Q: What does r2SCAN give for Pd6Se in No. 166 (uniaxial strain ∥ [1-100]: +2%) (remark: doubtful: the average over energy may be far from the value at the Fermi level itself, and can even change the other way)?
A: The electronic density of states near the Fermi level (within about 0.2 eV) is 0.805 states/eV per atom.